Calculated properties

r²SCAN gives the lanthanum aluminum germanide La2AlGe3 (No. 25) a wavelength (dip in reflectance) of 410 nm and a reflectance (dip in reflectance) of 43 %.
r²SCAN gives the calcium copper nitride Ca8CuN2 (No. 12) a wavelength (dip in reflectance) of 420 nm and a reflectance (dip in reflectance) of 26 %.
r²SCAN+rVV10 gives the strontium manganese carbide SrMnC (No. 129) a wavelength (dip in reflectance) of 400 nm and a reflectance (dip in reflectance) of 23 %.
r²SCAN predicts that the gold gallium tin antimonide Au4GaSnSb2 (No. 139) has a wavelength (dip in reflectance) of 610 nm and a reflectance (dip in reflectance) of 77 %.